Calculated properties

Q: What does DFT (r2SCAN) give for an O atom (bonded to 2 In and 2 Zn; 3.17 Å from the defect) at interstitial H (charge +1; as a hydroxyl; nearest metals Zn at 2.4 Å, Zn at 2.4 Å, In at 2.6 Å, Zn at 2.7 Å and In at 2.9 Å) in melt-quenched amorphous InGaZnO4 (quench rate 3 K/ps) (remark: not checked against measurements; a learned potential made the glass; without the cell's charged background, about 0.2 eV higher per unit of positive charge; with the core hole its sign may differ)?
A: The initial-state O 1s core-level shift (CLS) from the mean O binding energy in the defect-free film is 0.31 eV and the initial-state O 1s core-level shift (CLS) from the same atom's binding energy in the pristine structure is -0.05 eV.